Compound & Symmetry & Method & Volume per atom [A^3/atom] \\
\hline
orthorhombic TiTaAl$_{4}$ & Amm2 & DFT-LDA & 15.2 \\